Computed values

- intermetallic CaMgIn in P4/nmm, (0 0 1) surface, thickness t = 16.4 Å: WC WF 2.0 eV
- Y4Ru3Rh in P4/mmm, Co substituting for Ru (site 2 of 3), 1 in 12: DFT-PBEsol average DOS within approximately ±0.4 eV of the Fermi level 0.724 states/eV per atom